Simulation summary

According to r²SCAN ΔSCF, a pair made of lanthanum at the hafnium position and lithium in an interstitial position (La(Hf)–Li(i)) in monoclinic hafnia (#14) (charge 0, atom: O with 1 Li at 1.97 Å, 2 Hf at 2.00 to 2.09 Å, 1 La at 2.28 Å and 1 O at 2.56 Å, 2.0 Å from the defect) (remark: such values missed their lab check) has an O 1s core-level shift relative to the same site in the perfect crystal of -0.05 eV, a ΔE_B(O 1s) relative to the perfect-crystal O site average of -0.29 eV, an initial-state O 1s binding-energy shift with respect to the corresponding site in the pristine crystal of -0.11 eV and a screening contribution to the O 1s binding-energy shift with respect to the corresponding site in the pristine crystal of 0.06 eV.

At the HSE06 ΔSCF level, an O atom (bonded to 2 Si at 1.65 to 1.66 Å with an angle of 137°; 2.9 Å from the defect's centre; 0.4 Å into the Si from the interface) at a Si vacancy (charge +1; spin moment 1 μB; 2.1 Å into the Si from the interface) in a stack of SiO2/Si(001) interface at a compressive biaxial strain of 1.5% (remark: atoms' shifts narrowly missed their lab check; one small model of the interface; the mean of any spin-split line) shows an O 1s core-level shift (CLS) referenced to the same atom in the defect-free cell of 0.33 eV.